| Crystal | Symmetry | Theory | Plasma frequency [eV] | Rms Fermi velocity [×10⁵ m/s] | Resistivity times mean free path [×10⁻¹⁶ Ω m²] | Lowest plasma frequency [eV] | Highest plasma frequency [eV] | Resistivity times mean free path along best axis [×10⁻¹⁶ Ω m²] |
|---|---|---|---|---|---|---|---|---|
| Cs4U3PuS8 (cesium uranium plutonium sulfide) | R-3m | r²SCAN+rVV10 | 0.63 | 2.02 | 288 | 0.50 | 0.68 | 238 |
| intermetallic La2CuAu | Pmc21 | r²SCAN | 2.36 | 3.34 | 32.9 | 2.08 | 2.54 | 31.4 |